Calculated properties

LaAlSe2 (space group Pmn21) by PET-OMat-S (machine-learned potential) (remark: without LO-TO splitting) -> highest Γ-point phonon frequency 318 cm⁻¹
cubic TiPdNiAl (space group F-43m, cubic) by OFR2 -> DOS within ~0.2 eV of E_F 0.836 states/eV per atom, average v_F 3.201 10⁵ m/s
orthorhombic AuS2I (space group C2221, orthorhombic) by rev-vdW-DF2 (remark: without LO-TO splitting) -> highest Γ-point phonon frequency 590 cm⁻¹
tetragonal ScCu2NiB (space group P4/mmm, tetragonal) by HSEsol -> average volume per atom 12.2 Å³/atom
tetragonal Sr3CaS3O (space group P4/mmm, tetragonal) by DD-RSH-CAM -> calculated band gap 4.29 eV
KCd2InSe4 (space group I-42m), +2% biaxial strain in the (001) plane by DFT (r2SCAN) (remark: without LO-TO splitting) -> highest Γ-point phonon frequency 220 cm⁻¹
AlSb (space group F-43m), +2.4% biaxial strain in the (110) plane by DFT (r2SCAN) -> theoretical density 4.037 g cm⁻³, average nearest-neighbor distance 2.694 angstrom, shortest center-to-vertex distance in the Sb coordination polyhedron 2.694 angstrom, maximum first-shell Sb–neighbour separation r_max 2.725 angstrom, strain along the (110) plane normal -1.289 %; vs experiment: unstrained AlSb (F-43m): density 4.28 g/cm³
triclinic Be4Zn3CdSe8 (space group P1, triclinic) by DFT (r2SCAN) -> reciprocal of the direction-averaged inverse hole effective mass 0.434 mₑ, highest Gamma-point phonon wavenumber of the calculated cell 513.8 cm⁻¹, mixing energy relative to BeZnSe2 and BeCdSe2 in the Pna21 structure 6.543 meV atom⁻¹
cubic Sc4PSe3 (space group Pm-3m, cubic), +2% equibiaxial strain in (111), other strain components zero by HSE03 -> DOS within ~0.2 eV of E_F 0.516 states/eV per atom, strain energy 10.12 meV atom⁻¹, mean biaxial stress (tension positive) 3.918 GPa
trigonal MgCd3S4 (space group P3m1, trigonal), +3% axial strain in the [0001] direction by DFT (r2SCAN) -> average transverse strain -0.941 %
8H-ZnS by r2SCAN+D4 -> calculated direct band gap 2.774 eV; vs experiment: band gap 3.83 eV (8H)
rhombohedral Hg6ZnS2Se5 (space group R3m, rhombohedral), [0001], [1-100] shear strain component = +1.12% by PET-MAD-S 1.6 (machine-learned potential) -> lowest optical-branch frequency at the BZ center (negative for an imaginary mode) 13.79 cm⁻¹